First-principles data

SiMe3Cl adsorbed on fluorinated bixbyite In2O3(111), with 10.1 F per nm², coverage 0.56 per nm², intact
functional: r²SCAN+rVV10
remark: one of several forms of this termination; at best metastable, as a reacted form is lower in r2SCAN+rVV10
substrate deformation energy E_def,sub: 0.22 eV
deformation energy of the adsorbate: 0.11 eV
E_int between the deformed adsorbate and surface: -1.25 eV
nonlocal vdW term of the adsorption energy: -0.39 eV

zinc-blende Si0.5Ge0.5, niobium incorporated on the silicon sublattice (Nb_Si), an ordered alloy, charge +1, atom: Si with 4 Ge at 2.41 to 2.49 Å and 1 Nb at 3.17 Å, 3.2 Å from the defect
functional: r²SCAN ΔSCF
remark: such values missed their lab check; one k-point can split like atoms by about 0.3 eV; the frozen core may make Si's shifts 10 to 20% too large
ΔEB(Si 2p) relative to the perfect crystal: 0.33 eV
initial-state Si 2p binding-energy shift with respect to the pristine crystal: 0.41 eV
final-state contribution to the Si 2p core-level shift relative to the perfect crystal: -0.08 eV

monoclinic ZrO2, lead incorporated on the zirconium sublattice (Pb_Zr), charge -1, spin 1/2, about C1 symmetry, nucleus: O with 2 Zr at 2.03 to 2.06 Å and 1 Pb at 2.30 Å, 2.3 Å from the atom with the most spin
functional: r²SCAN on HSE06 geometries
remark: this charge is never the stable one; in a test radical the isotropic part was over 25% off the all-electron value
isotropic ¹⁷O hyperfine constant A_iso: -22.2 MHz
electron–nuclear dipolar coupling constant T for ¹⁷O (A∥ = A_iso + 2T): -9.86 MHz

ZnO(0001) (wurtzite, hydroxylated, 5.6 bridging OH/nm²), N atom (bonded to 2 H and N, and to Zn of the surface; donating an H bond to O; one of 2 alike) of intact adsorbed N2H4, θ = 0.92 nm⁻²
functional: r²SCAN+rVV10
remark: the slab has an unscreened polarization field; a bond of the surface opens
smallest bond length d(N–H): 1.02 Å
longest N–H bond: 1.06 Å
length of the N–N bond: 1.46 Å
distance from adsorbate N to the bonded surface Zn atom: 2.16 Å
donated H-bond length (H···O): 1.67 Å
height above the topmost non-hydrogen atom of the adsorbate-free surface: 0.6 Å

ordered Hf0.5Zr0.5O2 (space group Pc, monoclinic), pair made of silicon incorporated on the hafnium sublattice and carbon incorporated on the oxygen sublattice (Si_Hf–C_O), polar orthorhombic phase, Hf and Zr in alternate (001) planes, charge -1, spin 1/2, on the O site with 2 Hf and 2 Zr at a mean 2.19 Å, about C1 symmetry, nucleus: Hf with 6 O at 2.04 to 2.36 Å and 1 C at 2.35 Å, 2.35 Å from the atom with the most spin
functional: r²SCAN on HSE06 geometries
remark: this charge is never the stable one
atomic spin population (Voronoi partitioning): 0.038 electrons

single Sb adatom supported on a WS2 monolayer sheet
functional: PBEsol
remark: the same calculation in r2SCAN+rVV10 missed its lab check on barriers; a closer site of lower spin may have been missed
activation energy for adatom hopping along the easiest direction: 0.032 eV

[Sr(C6H6O7)(H2O)6] = [Sr(C6H5O7)(H2O)5]⁻ + H2O + H⁺ in water, ligand, in any protonation state: citrate
functional: ωB97M-V/SMD//B3LYP-D4 with 12 explicit outer waters
remark: this method missed its lab check; the method's mean absolute error on like measurements is 1.6 log units
pKa value at 25 °C: 2.9
standard reaction free energy ΔG° at 25 °C: 16.7 kJ mol⁻¹

Rh(acac)(cod) adsorbed on Rh(211) precovered with 11.2 B per nm², 1.78 nm² cell, acac: acetylacetonate, cod: 1,5-cyclooctadiene
functional: r²SCAN+rVV10//rev-vdW-DF2
remark: the same calculation in rev-vdW-DF2 missed its lab check on clean surfaces; the surface itself rearranges; the slab's lower magnetic state isn't used
E_ads (negative if bound): -3.56 eV

bulk diffusion of tin in bcc molybdenum
functional: PBEsol
remark: the same calculation in r2SCAN missed its lab check
substitutional tin energy relative to the most stable tin state there: 0.00 eV
energy of the Sn_Mo–v_Mo pair above the most favourable Sn configuration there: 2.34 eV

near-interface Ga dangling bond (3 × N back bonds) with OH added, SiO2 on polar GaN faces, interface 1 (SiO2 on Ga-polar GaN(0001)), 0.6 Å into the GaN
functional: TASK
remark: one site in one model; shallow levels aren't counted; a lower structure may be missing; the passivant also bonds to other atoms
stable charge state across the GaN band gap: 0.00 e

wurtzite AlN, pair made of yttrium incorporated on the aluminum sublattice and titanium incorporated on the aluminum sublattice (Y_Al–Ti_Al), most stable geometry for each charge state
functional: HSE06
remark: not checked against measurements
lowest principal elastic dipole moment at charge +1 and EF = Ev (positive sign: defect expands the lattice): 19.1 eV
middle eigenvalue of the elastic dipole tensor, charge state +1, EF at the valence band maximum (positive for lattice expansion): 19.3 eV
highest principal component of the elastic dipole tensor, P_max (charge state +1, Fermi level at the valence band maximum, positive for expansion of the host): 20.7 eV

Na-doped CdTe (F-43m, 4.5×10²⁰ cm⁻³, 3.12% of Cd sites substituted), ordered doping with neutral centers, lattice parameters constrained to undoped r2SCAN+rVV10 values, excluding spin-orbit coupling
functional: LAK on r²SCAN geometries
remark: the same calculation in HSE06 missed its lab check
shift of the absorption edge to higher energy: 0.287 eV
hole optical effective mass: 0.654 m_e
ħω_p: 0.976 eV

initially bare (1-102) surface of α-Al2O3 after O → 2 Cl exchange at 0.8 O sites per nm², surface unit cell of 1.22 nm²
functional: HSE06//r²SCAN+rVV10
shift of the vacuum level from the unmodified surface, relative to the potential deep in the slab: 0.87 eV

the reaction AlH(N(CH3)2)* → AlH* + N(CH3)2* on Al/Cu-terminated η2-CuAl(001) (axes b < c < a)
functional: harmonic transition-state theory on r²SCAN+rVV10//rev-vdW-DF2
remark: the same calculation in rev-vdW-DF2 missed its lab check on barriers
log10 of the rate constant of the forward reaction in s⁻¹ at 200 °C: 1.0
log10 of the rate constant of the forward reaction in s⁻¹ at 300 °C: 3.1
log10 of the rate constant of the forward reaction in s⁻¹ at 400 °C: 4.5
log10 of the reverse rate constant in s⁻¹ at 300 °C, per site at unit coverages: 7.3

Zn at the Mo/TiN coincidence phase boundary, (110) plane of Mo against the N-terminated (111) plane of TiN, 1 solute per 0.98 nm², 14:13 surface unit cell match, twist angle 0.8°, TiN strain 0.2% and -2.7%
functional: PBEsol
remark: not checked against measurements; an idealized interface, with no sites tried inside the TiN
lowest segregation energy, referenced to a substitutional site in bulk Mo (negative values favour segregation): -0.24 eV

In-Zn-O in the amorphous phase (In:Zn at. ratio 2:1), O atom (bonded to 2 In and 2 Zn; 3.73 Å from the defect) at interstitial H (charge +1; as a hydroxyl; nearest metals Zn at 2.4 Å, In at 2.6 Å, In at 2.8 Å, In at 2.8 Å and In at 3.4 Å)
functional: r2SCAN
remark: not checked against measurements; a learned potential made the glass; includes a lasting rearrangement of the glass; without the cell's charged background, about 0.2 eV higher per unit of positive charge; with the core hole its sign may differ
initial-state O 1s core-level binding energy shift relative to the O average in the defect-free film: -0.07 eV
ΔEB(O 1s, initial state) with respect to the same site in the defect-free cell: -0.08 eV

bare Ge(100)-p(2×2) surface with asymmetric dimers, one impact of a neutral 15 eV Ar atom, impact along the surface normal, target point offset 0.1 Å from the highest Ge, lateral distances 0.10 Å to top Ge and 1.87 Å to subsurface Ge (1.6 Å deep), substrate temperature 0 K
functional: r²SCAN molecular dynamics
remark: not checked against measurements; the slab is thin for this impact; not converged with the k-mesh; one trajectory, not a mean
number of bonds of the slab remaining broken among retained atoms, after relaxation: 5
number of new bonds in the slab between the atoms that remain, after relaxing: 11

gaseous CrO2(OH)(OiPr), name: hydroxo(isopropoxo)dioxochromium
functional: binary-encounter-Bethe (BEB) theory on G0W0 levels//ωB97X-D3(BJ)
remark: not checked against measurements
electron-impact ionization rate constant (Maxwellian EEDF, Te = 2 eV): 2e-16 m³/s
electron-impact ionization rate constant (Maxwellian EEDF, Te = 3 eV): 2.2e-15 m³/s
electron-impact ionization rate constant (Maxwellian EEDF, Te = 5 eV): 1.7e-14 m³/s
electron-impact ionization rate constant (Maxwellian EEDF, Te = 10 eV): 1.1e-13 m³/s

hexagonal La2O3 (space group P-3m1, trigonal), pair made of strontium incorporated on the lanthanum sublattice and aluminum incorporated on the lanthanum sublattice (Sr_La–Al_La), 0 charge state, S = 1/2, symmetry close to C1
functional: r²SCAN on HSE06 geometries
remark: a lower, rearranged state exists
integrated spin density summed over all Al sites: 0.00 electrons
integrated spin density summed over all La sites: -0.01 electrons
integrated spin density summed over all O sites: 1.01 electrons
integrated spin density summed over all Sr sites: 0.00 electrons

a C dangling bond (backed by three Si) with added OH near the interface of Al2O3 on 4H-SiC(0001), 1.0 Å into the 4H-SiC from interface 2, the C face, (000-1), of 4H-SiC against Al2O3
functional: HISS
remark: one site in one model; the site was built around H, so may be tight; a lower structure may be missing; its depth differs with its charge; not checked against measurements
binding energy with respect to a gas-phase OH radical, positive when bound, with charge q = 0 before and after: 3.56 eV
binding energy (positive if bound) relative to a free OH radical (Fermi level at the VBM of 4H-SiC): 3.56 eV

monoclinic HfO2 (space group P21/c, monoclinic), pair made of tungsten incorporated on the hafnium sublattice and aluminum incorporated on the hafnium sublattice (W_Hf–Al_Hf), charge -1, spin 1, about C1 symmetry, nucleus: W with 7 O at 2.04 to 2.20 Å, part of the defect and with the most spin
functional: PBEsol on HSE06 geometries
atomic spin population (Voronoi partitioning): 1.380 electrons

Cl-covered Cu(111) (9.1 Cl nm⁻², added to the bare surface), one impact of a neutral 50 eV Ar atom, incident along the normal, aimed at a point 0.1 Å from the highest atom, which is Cl, on a line that passes 0.11 Å from Cl 1.6 Å above the top and 1.10 Å from Cu 0.4 Å below the top, slab at 0 K, at the moment of the greatest force on the projectile
functional: RPBE on r²SCAN geometries
remark: not checked against measurements; one trajectory, not a mean
potential energy change ΔE_pot from the resting slab and far-off projectile: 25.37 eV

the reaction SiH3Cl* → SiH3* + Cl* on Si-terminated tetragonal WSi2(112) precovered with 8.0 Cl per nm², 1.24 nm² cell
functional: RPBE//rev-vdW-DF2
remark: the surface itself rearranges; the layer has a lower arrangement that the search missed; may include a further rebuilding of the surface; the reactant is unbound in this method, so this means little
energy barrier for the surface reaction from the adsorbed initial state: 2.94 eV

hexacoordinate site on the (100) face of ScF3, reaction Sc(NMe2)* + F* + Ga(NMe2)3(g) → Sc(NMe2)2* + GaF(NMe2)2(g) at a top Sc atom (originally bonded to 6 F), surface unit cell of 1.62 nm²
functional: RPBE//r²SCAN+rVV10
remark: not checked against measurements; a state may be metastable
ΔE of ligand uptake: 1.12 eV